First-principles data

ωB97M-V//ωB97X-D3(BJ) gives gaseous Mo(MeCp)(CO)2⁺ (triplet, cation of: dicarbonyl(methylcyclopentadienyl)molybdenum) (remark: the singlet is spin-contaminated, so the true gap may differ much; a ground state's spin is unsure) an electronic energy of the singlet relative to the triplet of 0.03 eV.
PBE0-D3(BJ)//ωB97X-D3(BJ) predicts that gaseous MoHCl4⁻ (triplet, anion of: tetrachlorohydridomolybdenum) (remark: the singlet is spin-contaminated, so the true gap is probably about twice this) has an electronic energy of the singlet relative to the triplet of 0.36 eV.
B2GP-PLYP-D3(BJ)//ωB97X-D3(BJ) gives gaseous Nb(NtBu)(OH) (name: (tert-butylimido)(hydroxo)niobium) (remark: the singlet is spin-contaminated, so the true gap may differ much; a ground state's spin is unsure) an electronic energy of the singlet relative to the triplet of 0.10 eV.
B2GP-PLYP-D3(BJ)//ωB97X-D3(BJ) gives gaseous Sb(SiH3) (name: (silyl)antimony) (remark: the singlet is spin-contaminated, so the true gap is probably about twice this) an electronic energy of the singlet relative to the triplet of 0.30 eV.
ωB97M-V//ωB97X-D3(BJ) predicts that gaseous TiHCl2⁻ (triplet, anion of: dichlorohydridotitanium) (remark: the singlet is spin-contaminated, so the true gap is probably about twice this) has an electronic energy of the singlet relative to the triplet of 0.30 eV.
ωB97M-V//ωB97X-D3(BJ) gives gaseous CoCp(CO)(NH3) (name: ammine(carbonyl)(cyclopentadienyl)cobalt) (remark: a ground state's spin is unsure) an electronic energy of the singlet relative to the triplet of 0.11 eV.
B2GP-PLYP-D3(BJ)//ωB97X-D3(BJ) predicts that gaseous WSF⁺ (triplet, cation of: fluorosulfidotungsten) (remark: the singlet is spin-contaminated, so the true gap is probably about twice this; spin-contaminated) has an electronic energy of the singlet relative to the triplet of 0.15 eV.
PBE0-D3(BJ)//ωB97X-D3(BJ) gives gaseous MoOCl2 (name: dichlorooxomolybdenum) (remark: the singlet is spin-contaminated, so the true gap is probably about twice this) an electronic energy of the singlet relative to the triplet of 0.29 eV.